Calculated properties

## SiCl4 on the bare rhodium (111) surface, adsorbed without dissociation, 1.01/nm²
r2SCAN+rVV10 results
remark: at best metastable, as a reacted form is lower in r2SCAN+rVV10
shortest bond from adsorbate Cl to surface Rh: 2.75 Å
largest change in Si-Cl bond length on adsorption: 0.012 Å